First-principles data

SrMnTeO6 in P312, (11-20) slab, 10.2 Å thin film
functional: HSE12
ionisation energy: 7.92 eV

Cs2PbCl2Br2 in I4/mmm, (100) slab, 8.4 Å thin film
functional: HSE06 hybrid DFT
ionisation energy: 5.88 eV

VAlO3 in P21/m, (100) slab, 14.7 Å thin film
functional: PBEsol+U
remark: not the ground state
ionisation energy: 5.56 eV

ordered Hg0.2Zn0.8Se0.4Te0.6 in R3m, (11-20) slab, 6.3 Å thin film
functional: HSE06 hybrid DFT
ionisation energy: 5.82 eV